{"compound": "the reaction RhCp(CO)2* + O* → Rh(cyclo[CCHCHCHCH])(CO)2* + OH* on Rh(111)", "method": "RPBE//rev-vdW-DF2", "remark": "this method puts whole depositions too far uphill; a ligand is bound by another atom than usual", "reaction energy (each species adsorbed separately) [eV]": 0.18}